Simulation summary

* gallium monosulfide, two-dimensional crystal: DFT (PBE) (remark: doubtful) electron affinity 3.93 eV
* magnesium dibromide, two-dimensional crystal: DFT (PBEsol) electron affinity 2.52 eV
* GeSe, sheet, +2.25% uniaxial strain along a shortest lattice vector, other dimensions held: r2SCAN meta-GGA electron affinity 3.46 eV
* MoTe4Br, two-dimensional crystal, uniaxially strained in-plane by +1%, normal to a shortest lattice vector: DFT (PBE) electron affinity 3.95 eV